Computed values

Within PET-MAD-S 1.6 (machine-learned potential), Lu6O3N2 [C2/m] (ε_biax = +1.5% in the (100) plane, all other strains zero) is found to have an energy relative to the unstrained cell of 6.766 meV/atom and a mean in-plane stress, positive in tension of 4.817 GPa.
Within PET-OMAD-S (machine-learned potential), BeMg3S2Se2 [R3m] (-2.25% biaxial strain parallel to (10-10)) is found to have an energy relative to the unstrained cell of 5.856 meV/atom and a mean in-plane stress, positive in tension of -1.845 GPa.
Within r2SCAN, tetragonal CaTiO3 (+0.75% [110] uniaxial strain) is found to have an energy relative to the unstrained cell of 0.571 meV/atom and a uniaxial stress, positive in tension of 2.158 GPa.
NbTe4 [P4/mcc] (+1.5% biaxial strain in the (100) plane, other dimensions held) was studied in MACE-MPA-0 (machine-learned potential), where its energy relative to the unstrained cell equals 3.979 meV/atom and its mean in-plane stress, positive in tension equals 1.384 GPa.
Bi2WO6 [Aea2] (-3% biaxial strain parallel to (001)) was studied in PET-OMat-S (machine-learned potential), where its energy relative to the unstrained cell equals 16.20 meV/atom and its mean in-plane stress, positive in tension equals -6.295 GPa.
Within PBEsol, LaLuV2O8 [I-4m2] (-0.8% biaxial strain parallel to (100)) is found to have an energy relative to the unstrained cell of 1.956 meV/atom and a mean in-plane stress, positive in tension of -2.599 GPa.
Within vdW-DF-cx, CdCN2 [R-3m] (-1.6% biaxial strain parallel to (0001)) is found to have an energy relative to the unstrained cell of 2.882 meV/atom and a mean in-plane stress, positive in tension of -2.197 GPa.
Within WC, InAl2 [P-3m1] (-2% biaxial strain parallel to (0001)) (remark: doubtful) is found to have an energy relative to the unstrained cell of 6.082 meV/atom.
Cu5Zn4In [P4/mmm] (+1.6% [110] uniaxial strain) was studied in MACE-MPA-0 (machine-learned potential), where its energy relative to the unstrained cell equals 1.071 meV/atom and its uniaxial stress, positive in tension equals 1.550 GPa.
Within PBEsol, brownmillerite-type Sr2In2O5 (-0.5% [010] uniaxial strain) is found to have an energy relative to the unstrained cell of 0.180 meV/atom and a uniaxial stress, positive in tension of -0.622 GPa.
A15 V3Pd (+1% [111] uniaxial strain) was studied in MEAM (force field), where its energy relative to the unstrained cell equals 0.775 meV/atom and its uniaxial stress, positive in tension equals 1.740 GPa.
HRhS2 [Pmn21] (+0.8% biaxial strain parallel to (010)) was studied in LDA, where its energy relative to the unstrained cell equals 1.040 meV/atom and its mean in-plane stress, positive in tension equals 1.556 GPa.
Within rVV10, ScTaS4 [P2/m] (+0.8% biaxial strain in the (100) plane) is found to have an energy relative to the unstrained cell of 1.299 meV/atom and a mean in-plane stress, positive in tension of 1.200 GPa.
Within MACE-MPA-0 (machine-learned potential), KNa2YCl6 [R3] (-3% biaxial strain in the (0001) plane) is found to have an energy relative to the unstrained cell of 4.947 meV/atom and a mean in-plane stress, positive in tension of -0.909 GPa.
Within rVV10, CF4 phase II (+1% biaxial strain parallel to (001)) is found to have an energy relative to the unstrained cell of 0.131 meV/atom and a mean in-plane stress, positive in tension of 0.163 GPa.
NaSrSb [P63/mmc] (+0.5% [1-100] uniaxial strain) was studied in r2SCAN, where its energy relative to the unstrained cell equals 0.039 meV/atom and its uniaxial stress, positive in tension equals 0.092 GPa.
Within MACE-MPA-0 (machine-learned potential), BaLaZnNbO6 [P1] (-2% [001] uniaxial strain) is found to have an energy relative to the unstrained cell of 2.397 meV/atom and a uniaxial stress, positive in tension of -2.722 GPa.
Within r2SCAN+D3(BJ), CCl3F3Ge [C2/m] (+3% [100] uniaxial strain) is found to have an energy relative to the unstrained cell of 0.685 meV/atom and a uniaxial stress, positive in tension of 0.315 GPa.
Within CHGNet 0.3.0 (machine-learned potential), NpRh2Ge2 [I4/mmm] (+1.5% biaxial strain parallel to (110)) is found to have an energy relative to the unstrained cell of 3.387 meV/atom and a mean in-plane stress, positive in tension of 1.891 GPa.
Ca3PdGa3Ge2 [P-62m] (+1% biaxial strain parallel to (0001)) was studied in PET-OMAD-S (machine-learned potential), where its energy relative to the unstrained cell equals 1.430 meV/atom and its mean in-plane stress, positive in tension equals 1.119 GPa.
SnS2 [R-3m] (+0.5% biaxial strain parallel to (10-10)) was studied in r2SCAN+D3(BJ), where its energy relative to the unstrained cell equals 0.243 meV/atom and its mean in-plane stress, positive in tension equals 0.419 GPa.
Cs2PoI6 [Fm-3m] (+3% biaxial strain parallel to (110)) was studied in PBEsol, where its energy relative to the unstrained cell equals 4.995 meV/atom and its mean in-plane stress, positive in tension equals 0.554 GPa.
Y4Al5Zn [Amm2] (-0.5% [100] uniaxial strain) was studied in MACE-MPA-0 (machine-learned potential), where its energy relative to the unstrained cell equals 0.207 meV/atom and its uniaxial stress, positive in tension equals -0.601 GPa.
TiPdNiAl [P-6m2] (+1% biaxial strain parallel to (10-10)) was studied in PET-OMat-S (machine-learned potential), where its energy relative to the unstrained cell equals 2.135 meV/atom and its mean in-plane stress, positive in tension equals 2.337 GPa.
Within rev-vdW-DF2, ZrSnTe4 [Cmc21] (+1.5% [010] uniaxial strain) is found to have an energy relative to the unstrained cell of 0.467 meV/atom and a uniaxial stress, positive in tension of 0.324 GPa.
Ca2TiSnPN3 [Pm] (+2.4% biaxial strain in the (001) plane, other dimensions held) was studied in PBEsol, where its energy relative to the unstrained cell equals 12.55 meV/atom and its mean in-plane stress, positive in tension equals 5.578 GPa.
Within PBEsol, ordered Zn0.2Cd0.2Hg0.6S0.4Te0.6 [Pm] (-1% biaxial strain parallel to (001)) is found to have an energy relative to the unstrained cell of 1.625 meV/atom and a mean in-plane stress, positive in tension of -0.825 GPa.
Within PBEsol, CdZrN2 [I41/amd] ([001] axis strained by +1.5%, remaining dimensions unchanged) is found to have an energy relative to the unstrained cell of 1.261 meV/atom and a uniaxial stress, positive in tension of 2.638 GPa.
Within PET-OMAD-S (machine-learned potential), Pb2CSn [Ama2] (+0.5% biaxial strain parallel to (001)) is found to have an energy relative to the unstrained cell of 0.367 meV/atom and a mean in-plane stress, positive in tension of 0.454 GPa.
BaSnBi2 [Cmcm] (+3% biaxial strain in the (100) plane, other dimensions held) was studied in MACE-MPA-0 (machine-learned potential), where its energy relative to the unstrained cell equals 13.43 meV/atom and its mean in-plane stress, positive in tension equals 1.861 GPa.
Sn [Cmcm] (+3% biaxial strain parallel to (001)) was studied in HSE06, where its energy relative to the unstrained cell equals 17.86 meV/atom and its mean in-plane stress, positive in tension equals 2.394 GPa.
Within SevenNet-l3i5+D3(BJ) (machine-learned potential), TeP2O6F2 [P-3] (+2% biaxial strain in the (0001) plane) is found to have an energy relative to the unstrained cell of 1.621 meV/atom and a mean in-plane stress, positive in tension of 0.868 GPa.